PbGeSi2O8 (Pm, #6), fixed WGeSi2O8 cell | PBE | mean distance to the nearest neighbour: 1.829 Å | mean distance from the Pb site to its 6 nearest neighbours: 2.105 Å
Bi4AsO4Br (C2/m), -2% uniaxial strain along [100] | SevenNet-0 (machine-learned potential) | energy relative to the unstrained cell: 1.577 meV/atom | uniaxial stress, positive in tension: -1.242 GPa